gaseous GaMe2(Me-amd), name: (N,N'-dimethylacetamidinato)dimethylgallium / B2GP-PLYP-D3(BJ)//ωB97X-D3(BJ) (remark: not checked against measurements) / vertical ionization energy 7.78 eV / adiabatic ionization energy 7.47 eV
gaseous BH2(SiH3), name: (silyl)borane / B2GP-PLYP-D3(BJ)//ωB97X-D3(BJ) (remark: not checked against measurements) / vertical ionization energy 10.83 eV / adiabatic ionization energy 9.53 eV / vertical electron affinity 0.46 eV / adiabatic electron affinity 0.71 eV / anion vertical detachment energy 0.84 eV
gaseous C2H3F, name: fluoroethylene / B2GP-PLYP-D3(BJ)//ωB97X-D3(BJ) / vertical ionization energy 10.49 eV / adiabatic ionization energy 10.14 eV
gaseous SnH2(AsH3), name: (arsine)dihydridotin / B2GP-PLYP-D3(BJ)//ωB97X-D3(BJ) (remark: not checked against measurements) / vertical ionization energy 8.04 eV / adiabatic ionization energy 7.48 eV / adiabatic electron affinity 0.69 eV / anion vertical detachment energy 1.12 eV